DFT results

[DFT (PBE)] orthorhombic K₂AgAsSe₄ [Fddd, no. 70]: density = 3.78 g/cc, decomposition energy ΔEd (compound minus competing phases) = 20 meV/atom, cohesive energy Ec = 2.79 eV/atom
[r2SCAN+U+rVV10] monoclinic iron chromium bromide Fe₂CrBr₆ [P2₁/c, no. 14]: density = 4.64 g/cc, decomposition energy ΔEd (compound minus competing phases) = 17 meV/atom
[DFT (PBE)] LiTa2WB6 [P-1]: density = 10.65 g/cc, decomposition energy ΔEd (compound minus competing phases) = 18 meV/atom, cohesive energy Ec = 6.91 eV/atom, total DOS at the Fermi energy = 0.25 per eV per atom
[r2SCAN meta-GGA] hexagonal scandium vanadium rhenium carbide Sc₂VReC₄ [P-6m2, no. 187]: density = 7.27 g/cc, decomposition energy ΔEd (compound minus competing phases) = 121 meV/atom, cohesive energy Ec = 6.80 eV/atom, total DOS at the Fermi energy = 0.26 per eV per atom
[r2SCAN meta-GGA] Cs4Pb3P4S15 [P1]: density = 3.70 g/cc, cohesive energy Ec = 3.48 eV/atom
[r2SCAN meta-GGA] Rb2PtAs2 [Pnma]: density = 5.26 g/cc, decomposition energy ΔEd (compound minus competing phases) = -17 meV/atom, cohesive energy Ec = 3.21 eV/atom
[r2SCAN+D4] monoclinic bismuth chloride BiCl₃ [P2₁/c, no. 14]: density = 4.39 g/cc; vs expt.: BiCl3 (Pna21): density = 4.75 g/cm³ (given as specific gravity)
[r2SCAN meta-GGA] hexagonal beryllium nickel oxide BeNiO₃ [P6₃/mmc, no. 194], nonmagnetic calculation: density = 3.54 g/cc, cohesive energy Ec = 4.78 eV/atom
[r2SCAN meta-GGA] tetragonal barium aluminum telluride BaAl₂Te₄ [I422, no. 97]: density = 4.61 g/cc, cohesive energy Ec = 3.69 eV/atom
[r2SCAN meta-GGA] tetragonal Au₄Al intermetallic [P4/m, no. 83]: density = 14.93 g/cc, decomposition energy ΔEd (compound minus competing phases) = 57 meV/atom, cohesive energy Ec = 3.61 eV/atom, total DOS at the Fermi energy = 0.25 per eV per atom; vs expt.: Au4Al (cubic, P4132): density = 16.2 g/cm³
[r2SCAN meta-GGA] tetragonal Na₂SrP₄O₁₂ [I-4, no. 82]: density = 2.92 g/cc, decomposition energy ΔEd (compound minus competing phases) = 40 meV/atom, cohesive energy Ec = 5.25 eV/atom
[r2SCAN meta-GGA] cubic cesium silver scandium fluoride Cs₂AgScF₆ [Fm-3m, no. 225]: density = 4.90 g/cc, decomposition energy ΔEd (compound minus competing phases) = -21 meV/atom, cohesive energy Ec = 4.57 eV/atom